Calculated properties

## the reaction Ir(MeCp)(chd)* + O* → Ir(cyclo[CH2CHCHCHCHCH])(MeCp)* + OH* on Ir(111) precovered with 5.0 O per nm², 1.61 nm² cell, chd: 1,3-cyclohexadiene
rev-vdW-DF2 results
remark: this method missed its lab check on clean surfaces' barriers; the clean surface's cell may differ in width
energy of the transition state less that on the clean surface, both relative to the gas: -0.03 eV